DFT results

Within DFT (PBEsol), the band of the Si-O stretch of OH bonded to Si (mixed with the bend of OH bonded to Si; motion of the slab's own bonds; 6 modes per cell) at the reacting site before the step O-SiMe3* + Si2Cl6 → O-Si(SiCl3)Cl2* + SiMe3Cl (earlier: SiMe3(NMe2) binds at O-H and loses NMe2 as HNMe2; SiCl3 = trichlorosilyl) on hydroxylated α-cristobalite SiO2(101) (single silanols, 4.9 OH/nm²) (1.6 nm² surface cell) (remark: not checked against measurements) is found to have an out-of-plane IR intensity per cell of 380 km/mol.
The band of the rock of CH3 bonded to C (mixed with the C-C stretch of CH3 bonded to C; rock of CH2 bonded to C and N; the higher in wavenumber of 2 such; 7 modes per cell) at the reacting site after the step Si-H* + Hf(NEt2)4 → Si-Hf(NEt2)3* + HNEt2 on H–Si(100)(2×1) with one Si–H bond per dimer atom (1.2 nm² surface cell) was studied in rev-vdW-DF2 (remark: not checked against measurements; the product may have lower forms), where its out-of-plane IR intensity per cell equals 7.2 km/mol.